DFT results

Within r2SCAN meta-GGA, RbFeTiS3 (Cmcm) is found to have a VB1–VB2 splitting in the spin channel of the VBM of 0.01 eV. KGdMnS3 (Cmcm) was studied in r2SCAN+rVV10, where its VB1–VB2 splitting in the spin channel of the VBM equals 0.00 eV. AlVO3 (P-1) was studied in r2SCAN+U, where its VB1–VB2 splitting in the spin channel of the VBM equals 0.02 eV. Within r2SCAN+rVV10, Rb3Ce2YS6 (C2/m) is found to have a VB1–VB2 splitting in the spin channel of the VBM of 0.00 eV and a magnitude of the VBM offset between spin channels of 2.04 eV. Within r2SCAN+U+rVV10, KAgCo2Cl6 (C2/c) is found to have a VB1–VB2 splitting in the spin channel of the VBM of 0.03 eV. Ag3(PO4)2 (P21/c) was studied in r2SCAN meta-GGA, where its VB1–VB2 splitting in the spin channel of the VBM equals 0.00 eV. Cs3KMn2Br8 (P-3m1) was studied in r2SCAN+U+rVV10, where its VB1–VB2 splitting in the spin channel of the VBM equals 0.00 eV. Within r2SCAN+U, MnTiO3 (manganese titanate) (R-3c) is found to have a VB1–VB2 splitting in the spin channel of the VBM of 0.04 eV.